{"formula": "bare Cu(111) substrate", "case": "ordered monolayer of the carboxylic acid C9H18O2 (R-COOH → RCOO* + ½ H2, R = octyl), areal density 4.55 nm⁻², 1-molecule supercell", "xc": "optB88-vdW on rev-vdW-DF2 geometries", "remark": "not checked against measurements; noisy by about 0.05 eV", "bare-surface work function Φ_0 [eV]": 5.09}